First-principles data

The reaction [C2F3O2]* + Ru(EtCp)2 → EtCp* + [C2F3O2]Ru(EtCp) (Ru(EtCp)2 = bis(ethylcyclopentadienyl)ruthenium) at a full inhibitor layer of CF3COOH (bound by CF3COOH + OH* → C2O2F3* + H2O; 3.4 per nm²), less one molecule per cell, on amorphous SiO2 with 4.1 OH per nm² (1.45 nm² cell) was studied in HSE06-D3(BJ)//r2SCAN+rVV10 (remark: not checked against measurements; a higher saddle may lie on the way; from a constrained structure, not a true saddle; one patch of a glass that a learned potential made; the slab has a lower form), where its saddle-point energy relative to the isolated reactants equals 1.93 eV and its activation barrier from the adsorbed state equals 2.73 eV.